Calculated properties

## HfSnO4 (P-3m1)
rev-vdW-DF2 results
computed energy gap: 1.88 eV

## YAgSe2 (C2/m, No. 12), (100) in-plane biaxial strain of +3%
hybrid DFT (HSE06) results
computed energy gap: 2.70 eV